First-principles data

When Li3AlF6 (lithium hexafluoroaluminate) (space group Pna21) is calculated with r2SCAN, the net magnetization is 0.00 Bohr magnetons per atom. We ran HSE06 on BaAg2O4 (space group I41/a) and found that its formation energy from the elements is -0.80 eV/atom. We ran r²SCAN+rVV10 on Rb2PtSe2 (space group Immm) and found that its minimum optical vibrational frequency is 52 cm-1 and its highest zone-centre vibrational frequency including the LO shift is 230 cm-1. When BaSmNi2O5 (space group P4/mmm) is calculated with derived from VASP (r²SCAN) and from harmonic phonons (PBEsol), the volumetric heat capacity at 298 K (PBEsol, harmonic approximation) is 2.77 MJ/(m³·K). When Tc2Pt (space group R-3m) is calculated with linear response in PBEsol, the dimensionless e-ph coupling constant is 0.37. We ran r2SCAN on MgCdO2 (space group Fd-3m) and found that its conduction-band density of states effective mass is 0.25 m0, its m*_e along the lightest axis is 0.26 m0, its m*_e along the heaviest axis is 0.26 m0, its energy separation to the next conduction band at the CBM is 3.48 eV, its hole density-of-states effective mass is 6.57 m0 and its hole effective mass in the lightest direction is 2.18 m0. When RhO(OH) (rhodium oxyhydroxide) (space group Pmn21) is calculated with r2SCAN, the largest squared coupling factor of the longitudinal thickness mode is 1.3 %, the highest longitudinal piezoelectric charge constant is 1.6 pC/N, the maximum longitudinal piezoelectric stress coefficient is 0.74 C/m2, the highest e31,f of a substrate-clamped film is 0.54 C/m2, the maximum piezoelectric voltage constant g_33 is 12.2 mV m/N and the maximum piezoelectric energy-harvesting FOM (e31,f)²/(ε_0ε_r) is 2.6 GPa. When In3P2SI (space group Pmn21) is calculated with r²SCAN+rVV10, the energy separation between the highest and second-highest valence bands at the VBM k-point is 0.47 eV, the closest approach in energy of the next band to the lowest conduction band in the vicinity of the CBM is 0.38 eV, the minimum energy spacing between the highest and second-highest valence bands near the band edge is 0.35 eV and the mean in-plane effective mass of electrons m_e* is 0.15 m0. When TiSb2O6 (space group P3) is calculated with r²SCAN+rVV10, the conduction-band density of states effective mass is 3.18 m0, the m*_e along the lightest axis is 0.99 m0, the energy separation to the next conduction band at the CBM is 0.84 eV, the hole density-of-states effective mass is 0.78 m0, the hole effective mass in the lightest direction is 0.54 m0 and the highest hole effective mass in any crystal direction is 0.97 m0. We ran r²SCAN+rVV10 on Tl5In(PO4)2 (space group P1) and found that its volume is 18.4 A^3/atom. When Ba3Ir2H12 (space group P-3m1) is calculated with HSE06, the computed VBM–CBM gap is 4.38 eV. When Na3HTe (space group P63/mmc) is calculated with r²SCAN+rVV10, the computed VBM–CBM gap is 3.17 eV. When PbTa2V2O11 (space group Cm) is calculated with r²SCAN, static, by perturbation theory, the powder d_eff in the static limit is 4.85 pm/V and the static SHG coefficient d for parallel polarizations in the optimal direction is 8.94 pm/V. When PbTe (space group P63/mmc) is calculated with HSE06, the computed E_g (direct) is 0.81 eV. As measured, PbTe (rocksalt, Fm-3m) has a smallest direct gap of 0.32 eV (300 K). We ran anisotropic Eliashberg theory in PBEsol on Nb3Te (space group Pm-3n) and found that its superconducting transition temperature from anisotropic Eliashberg theory is 2.9 K. As measured, it has a superconducting temperature of 2.5 K (A15). We ran HSE06 on RbNaSc2O4 (space group P2/m) and found that its computed VBM–CBM gap is 5.22 eV.